At the r2SCAN level, AlIn₂N₂Sb [P3̄m1] shows a density of 7.189 g/cm³, a mean distance to the nearest neighbour of 2.365 Å, a lattice constant a of 3.149 Å, a lattice constant c of 10.93 Å and a mean distance from the N site to its 6 nearest neighbours of 2.232 Å.
According to PBEsol, Au₃MoTe₄ [P4̄3m] has a density of 8.835 g/cm³, a mean distance to the nearest neighbour of 2.673 Å, a lattice constant a of 6.082 Å and a mean distance from the Au site to its 4 nearest neighbours of 2.666 Å.